Computed values

formula; space group; case; theory; remark; result
Pd2AgSn6; C2/m; -; r²SCAN; -; "theoretical density 8.294 g cm⁻³; average distance from each atom to its closest neighbor 2.780 Å; unit-cell edge length b 4.306 Å; lattice parameter c 9.159 Å; lattice parameter β (conventional cell) 126.1 °; average Pd-site bond length (9 nearest neighbors) 2.850 Å"
GaIn₃Ir₈Fe₄; Pm3̄m, cubic; -; MACE-MPA-0 (machine-learned potential); without LO-TO splitting; highest phonon wavenumber at q = 0 (without LO–TO splitting) 226 cm^-1
C12H8AuN5O3; C2; +0.75% biaxial strain in the (001) plane; r2SCAN+D3(BJ); -; average electron effective mass 3.63 m0
ZnKRbS; F4̄3m, cubic; -; AM05; -; enthalpy of formation -0.44 eV/atom
BTe; Fmm2, orthorhombic; -; rev-vdW-DF2; -; "strong-absorption onset (α = 10 μm⁻¹) 2.780 eV; reflectance at 589 nm 31.26 %; index of refraction n for 589 nm light 3.536; absorption index k at 589 nm 0.000; index of refraction n for 193 nm light 1.379; absorption index k at 193 nm 2.425"
Bi₄Sc₅S; I4/mmm, tetragonal; -; GGA-PBEsol; -; bulk modulus 67 GPa
CoIr₂Y₂; Immm, orthorhombic; -; WC; -; volume 18.8 Å3/atom
Ba2MnZnO2SeS; P3m1; spins alternating (0001) planes; GW (G0W0@r2SCAN); -; calculated band gap 1.94 eV